Computed values

## NiCoSi<sub>2</sub> [#4], (100) surface, 4.4 Å slab
LDA results
DOS near E<sub>F</sub> (about ±0.2 eV): 0.531 states/eV per atom

## NiPt<sub>8</sub> [#139], (100) surface, 8.2 Å slab
r²SCAN results
DOS near E<sub>F</sub> (about ±0.2 eV): 1.331 states/eV per atom
spin polarization near the Fermi level: -24.77 %
highest spin magnetic moment among all atomic sites: 1.177 μB

## CrP [I41md], (100) surface, 7.5 Å film
PBEsol results
remark: doubtful
DOS near E<sub>F</sub> (about ±0.2 eV): 0.701 states/eV per atom
spin polarization near the Fermi level: 14.70 %
highest spin magnetic moment among all atomic sites: 2.639 μB

## AgCa<sub>5</sub> [#123], (110) surface, 10.7 Å slab
HSE06 results
remark: doubtful
DOS near E<sub>F</sub> (about ±0.2 eV): 0.945 states/eV per atom